r2SCAN run on SnGe2 (Imma) finished: energy of formation = 0.07 eV per atom
r2SCAN run on SrBeBiH (P-3m1) finished: electronic permittivity by r2SCAN = 10.00
r²SCAN+rVV10 run on BaCuGe (P2_13), (110) slab finished: work function = 2.18 eV
r2SCAN run on NaMn3O7 (R-3), neutral O-site vacancy (V_O), O-rich finished: defect formation energy = 1.14 eV
r2SCAN run on BaPt3Al2 (P6/mmm) finished: volume = 19.0 Å³ per atom
r²SCAN+rVV10 run on SrLaSbO (P4/nmm) finished: computed least direct gap = 0.29 eV
r2SCAN run on Al2TeO6 (Pnma) finished: bulk modulus = 137 GPa
r2SCAN run on Ba3PtZrS6 (Cc) finished: shear modulus = 25 GPa, Young's modulus = 63 GPa